Simulation summary

Task: estimate the r2SCAN result for CaLaNi4Si2 (P-6m2).
Answer: states at the Fermi level per eV per atom of its element (Ca 3d) 0.25, states at the Fermi level per eV per atom of its element (La 5d) 0.73, states at the Fermi level per eV per atom of its element (La 4f) 0.064, states at the Fermi level per eV per atom of its element (Ni 3d) 0.47 and states at the Fermi level per eV per atom of its element (Si 3p) 0.38

Q: What does r2SCAN+rVV10 give for PdBiSb (P2$_1$/m)?
A: The states at the Fermi level per eV per atom of its element (Pd 4d) is 0.24, the states at the Fermi level per eV per atom of its element (Bi 6s) is 0.033, the states at the Fermi level per eV per atom of its element (Bi 6p) is 0.41, the states at the Fermi level per eV per atom of its element (Sb 5s) is 0.081 and the states at the Fermi level per eV per atom of its element (Sb 5p) is 0.49.

Q: What does r2SCAN+U give for FeGaRuO$_6$ (P$\bar{3}$1c)?
A: The states at the Fermi level per eV per atom of its element (Fe 3d) is 0.061, the states at the Fermi level per eV per atom of its element (Ga 4s) is 0.011, the states at the Fermi level per eV per atom of its element (Ga 4p) is 0.012, the states at the Fermi level per eV per atom of its element (Ru 4d) is 0.68 and the states at the Fermi level per eV per atom of its element (O 2p) is 0.23.

Q: What does r2SCAN give for Hf$_4$PtAg (P4/mmm)?
A: The states at the Fermi level per eV per atom of its element (Hf 5d) is 0.51, the states at the Fermi level per eV per atom of its element (Pt 5d) is 0.24 and the states at the Fermi level per eV per atom of its element (Ag 4d) is 0.055.

Task: estimate the r2SCAN result for ScMgNiIr (F-43m).
Answer: states at the Fermi level per eV per atom of its element (Sc 3d) 0.31, states at the Fermi level per eV per atom of its element (Ni 3d) 0.22 and states at the Fermi level per eV per atom of its element (Ir 5d) 0.18

Q: What does r2SCAN give for BiMg$_2$O$_4$ (Fd$\bar{3}$m)?
A: The states at the Fermi level per eV per atom of its element (Bi 6s) is 0.077, the states at the Fermi level per eV per atom of its element (Bi 6p) is 0.003 and the states at the Fermi level per eV per atom of its element (O 2p) is 0.056.

Q: What does r2SCAN+rVV10 give for Ba$_2$Bi$_3$ (Pnna)?
A: The states at the Fermi level per eV per atom of its element (Ba 5d) is 0.16, the states at the Fermi level per eV per atom of its element (Bi 6s) is 0.022 and the states at the Fermi level per eV per atom of its element (Bi 6p) is 0.33.

Task: estimate the r2SCAN result for In$_4$Sn$_3$ (P2$_1$/m).
Answer: states at the Fermi level per eV per atom of its element (In 5s) 0.075, states at the Fermi level per eV per atom of its element (In 5p) 0.39, states at the Fermi level per eV per atom of its element (Sn 5s) 0.068 and states at the Fermi level per eV per atom of its element (Sn 5p) 0.44